First-principles data

At the r²SCAN level, monoclinic ZrPO4 (Cm) (at 300 K) shows an ω at 50% κ_ph accumulation (100 nm grains) of 80 cm-1 and an ω at 90% κ_ph accumulation (100 nm grains) of 202 cm-1.

At the r²SCAN level, double perovskite Ca2AlNbO6 (at 300 K) shows an ω at 50% κ_ph accumulation (100 nm grains) of 107 cm-1 and an ω at 90% κ_ph accumulation (100 nm grains) of 373 cm-1.

According to r²SCAN, monoclinic GeIrS (P2_1/c) (at 600 K) has an ω at 50% κ_ph accumulation (100 nm grains) of 82 cm-1 and an ω at 90% κ_ph accumulation (100 nm grains) of 131 cm-1.

According to r²SCAN, rhombohedral indium sesquioxide (at 600 K) has an ω at 50% κ_ph accumulation (100 nm grains) of 87 cm-1 and an ω at 90% κ_ph accumulation (100 nm grains) of 203 cm-1.

According to r²SCAN, BiAlCrO6 (P42nm) (at 600 K) has an ω at 50% κ_ph accumulation (100 nm grains) of 90 cm-1 and an ω at 90% κ_ph accumulation (100 nm grains) of 304 cm-1.

At the r²SCAN+rVV10 level, monoclinic ordered Ba0.5Sr0.25Ca0.25Se (P2/m) (at 600 K) shows an ω at 50% κ_ph accumulation (100 nm grains) of 55 cm-1 and an ω at 90% κ_ph accumulation (100 nm grains) of 104 cm-1.

At the r²SCAN level, monoclinic Sc2(SeO3)2(SeO4) (P2_1/c) (at 300 K) shows an ω at 50% κ_ph accumulation (100 nm grains) of 52 cm-1 and an ω at 90% κ_ph accumulation (100 nm grains) of 671 cm-1.

According to r²SCAN+rVV10, tetragonal MgInGaSe4 (I-4) (at 600 K) has an ω at 50% κ_ph accumulation (100 nm grains) of 41 cm-1 and an ω at 90% κ_ph accumulation (100 nm grains) of 85 cm-1.

According to r²SCAN+U, Mg30NiFeO32 (P4/mmm) (at 600 K) has an ω at 50% κ_ph accumulation (100 nm grains) of 147 cm-1 and an ω at 90% κ_ph accumulation (100 nm grains) of 412 cm-1.

According to r²SCAN+rVV10, InGeS3 (C2/m) (at 300 K) has an ω at 50% κ_ph accumulation (100 nm grains) of 78 cm-1 and an ω at 90% κ_ph accumulation (100 nm grains) of 189 cm-1.

According to r²SCAN+rVV10, tetragonal ordered Mg0.25Hg0.5Cd0.25Se (I-42m) (at 300 K) has an ω at 50% κ_ph accumulation (100 nm grains) of 48 cm-1 and an ω at 90% κ_ph accumulation (100 nm grains) of 81 cm-1.

According to r²SCAN, HP-potassium triborate (at 600 K) has an ω at 50% κ_ph accumulation (100 nm grains) of 245 cm-1 and an ω at 90% κ_ph accumulation (100 nm grains) of 812 cm-1.

According to r²SCAN, rhombohedral NaNdS2 (R-3m) (at 300 K) has an ω at 50% κ_ph accumulation (100 nm grains) of 75 cm-1 and an ω at 90% κ_ph accumulation (100 nm grains) of 139 cm-1.

At the r²SCAN+rVV10 level, orthorhombic SrCuScTe2Se (Cmcm) (at 300 K) shows an ω at 50% κ_ph accumulation (100 nm grains) of 52 cm-1 and an ω at 90% κ_ph accumulation (100 nm grains) of 141 cm-1.

According to r²SCAN, rhombohedral MgMnN2 (R-3m) (at 600 K) has an ω at 50% κ_ph accumulation (100 nm grains) of 205 cm-1 and an ω at 90% κ_ph accumulation (100 nm grains) of 429 cm-1.

At the r²SCAN level, rhombohedral Cu2ZnO4 (R3m) (at 600 K) shows an ω at 50% κ_ph accumulation (100 nm grains) of 83 cm-1 and an ω at 90% κ_ph accumulation (100 nm grains) of 221 cm-1.

According to r²SCAN+rVV10, Sr2ZnAsP (Cmc21) (at 600 K) has an ω at 50% κ_ph accumulation (100 nm grains) of 49 cm-1 and an ω at 90% κ_ph accumulation (100 nm grains) of 139 cm-1.

At the r²SCAN+rVV10 level, rhombohedral Ba3CeZrS6 (R-3c) (at 600 K) shows an ω at 50% κ_ph accumulation (100 nm grains) of 45 cm-1 and an ω at 90% κ_ph accumulation (100 nm grains) of 133 cm-1.

At the r²SCAN level, LiAl(PO4)(OH) (P-1) (at 300 K) shows an ω at 50% κ_ph accumulation (100 nm grains) of 125 cm-1 and an ω at 90% κ_ph accumulation (100 nm grains) of 301 cm-1.

According to r²SCAN+rVV10, chalcostibite copper antimony disulphide (Pnma) (at 300 K) has an ω at 50% κ_ph accumulation (100 nm grains) of 45 cm-1 and an ω at 90% κ_ph accumulation (100 nm grains) of 90 cm-1.

According to r²SCAN, cubic Tm2Ru2O7 (Fd-3m) (at 300 K) has an ω at 50% κ_ph accumulation (100 nm grains) of 60 cm-1 and an ω at 90% κ_ph accumulation (100 nm grains) of 267 cm-1.

At the r²SCAN+rVV10 level, orthorhombic Ag2MnSnSe4 (Pmn2_1) (at 300 K) shows an ω at 50% κ_ph accumulation (100 nm grains) of 34 cm-1 and an ω at 90% κ_ph accumulation (100 nm grains) of 88 cm-1.

At the r²SCAN level, monoclinic Lu2O2(O2) (C2/m) (at 600 K) shows an ω at 50% κ_ph accumulation (100 nm grains) of 92 cm-1 and an ω at 90% κ_ph accumulation (100 nm grains) of 183 cm-1.

According to r²SCAN, B6P (R-3m) (at 300 K) has an ω at 50% κ_ph accumulation (100 nm grains) of 266 cm-1 and an ω at 90% κ_ph accumulation (100 nm grains) of 449 cm-1.

At the r²SCAN level, orthorhombic Mg2InPN4 (Pmn2_1) (at 300 K) shows an ω at 50% κ_ph accumulation (100 nm grains) of 106 cm-1 and an ω at 90% κ_ph accumulation (100 nm grains) of 314 cm-1.

At the r²SCAN+rVV10 level, monoclinic gadolinium sesquichloride (Gd2Cl3) (C2/m) (at 300 K) shows an ω at 50% κ_ph accumulation (100 nm grains) of 55 cm-1 and an ω at 90% κ_ph accumulation (100 nm grains) of 96 cm-1.

At the r²SCAN+rVV10 level, tetragonal ordered Ba0.5Sr0.5Te (P4/mmm) (at 600 K) shows an ω at 50% κ_ph accumulation (100 nm grains) of 54 cm-1 and an ω at 90% κ_ph accumulation (100 nm grains) of 81 cm-1.

According to r²SCAN, monoclinic MgZn2TeO6 (C2/c) (at 600 K) has an ω at 50% κ_ph accumulation (100 nm grains) of 60 cm-1 and an ω at 90% κ_ph accumulation (100 nm grains) of 237 cm-1.

According to r²SCAN, Mg2SnGeN4 (Pmn21) (at 300 K) has an ω at 50% κ_ph accumulation (100 nm grains) of 114 cm-1 and an ω at 90% κ_ph accumulation (100 nm grains) of 293 cm-1.

At the r²SCAN level, cubic CaCu3O4 (Pm-3n) (at 300 K) shows an ω at 50% κ_ph accumulation (100 nm grains) of 117 cm-1 and an ω at 90% κ_ph accumulation (100 nm grains) of 290 cm-1.

At the r²SCAN level, orthorhombic BaAl4O7 (Pmn2_1) (at 300 K) shows an ω at 50% κ_ph accumulation (100 nm grains) of 260 cm-1 and an ω at 90% κ_ph accumulation (100 nm grains) of 509 cm-1.

At the r²SCAN level, hexagonal SrRu2O6 (P6_3/mcm) (at 300 K) shows an ω at 50% κ_ph accumulation (100 nm grains) of 81 cm-1 and an ω at 90% κ_ph accumulation (100 nm grains) of 281 cm-1.